Compound; System; Functional; Remark; Infrared intensity (per cell, field normal to the surface) [km/mol]
α-cristobalite SiO2(101) with 4.9 single silanols per nm²; "band of the antisymmetric Si-C stretch of CH3 bonded to Si (mixed with the rock of CH3 bonded to Si; skeletal bend at Si bonded to two C, N and O; one mode per cell) at the reacting site after the step O-H* + SiMe2(NMe2)2 → O-SiMe2(NMe2)* + HNMe2, 1.6 nm² cell"; r2SCAN+rVV10; "not checked against measurements; the product may have lower forms"; 5.6